With r2SCAN+U, we obtain for MgNiIr5CdB2 in Cmmm, #65 a net magnetization of 0.00 μB per atom.
Calculations on BaRuO4 in Pna2_1, #33 with DFT-r2SCAN yield a net magnetization of 0.00 μB per atom.
Calculations on Li4P2Se6 in P-31m with DFT-HSE06 yield a net magnetization of 0.00 μB per atom.
Calculations on YNiAl4 in Cmcm, #63 with DFT-r2SCAN yield a net magnetization of 0.00 μB per atom.